Calculated properties

* V2IrCoGe2 in Pm, Nb_V center (site 2 of 8), 1 out of 16: HSE06 hybrid DFT substitution energy -0.2 eV
* CoPdSi in P4/nmm, Ga_Si center, 1 out of 8: MACE-MPA-0 (machine-learned potential) substitution energy 0.9 eV